Calculated properties

1. Ti₂MnRh₂AuGa₂ (P-4m2): r²SCAN stiffness matrix element C33 227.2 GPa, stiffness matrix element C44 102.0 GPa, ν_VRH 0.350, speed of sound (longitudinal, polycrystalline) 5.291 km s⁻¹, polycrystalline shear wave velocity 2.540 km s⁻¹, Debye temperature Θ_D from the average sound velocity 351.3 K
2. ScIn₂Te₄ (Imma): GGA-PBEsol density of states N(E) averaged over approximately E_F ± 0.4 eV 0.402 states/eV per atom
3. ZnNi₅ (P-62m): GGA-PBEsol density of states N(E) averaged over approximately E_F ± 0.2 eV 1.479 states/eV per atom, degree of spin polarisation around E_F -67.11 %, largest single-site spin moment (m_max) 0.428 Bohr magnetons, energy relative to the Cmmm phase 23.47 meV/atom
4. C₁₄H₁₀P₂ (P2₁/c): r2SCAN+D3(BJ) theoretical density 1.390 g/cc, ⟨d_NN⟩ 1.205 angstrom, cell length a 11.63 angstrom, lattice constant b 6.549 angstrom, c lattice constant 7.826 angstrom, ∠(a, c) of the conventional cell 105.8 deg